Computed values

Task: estimate the PBE+D3(BJ)+U result for tetragonal RbZn2AsS [I-4m2].
Answer: lowest zone-center optical phonon frequency (negative if imaginary) 38.76 1/cm

Q: What does r2SCAN meta-GGA give for CuAu-type InGaAs2 (+1.6% biaxial strain in the (001) plane)?
A: The energy difference ΔE with respect to the unstrained lattice is 3.878 meV/atom and the average in-plane stress (tensile positive) is 1.486 GPa.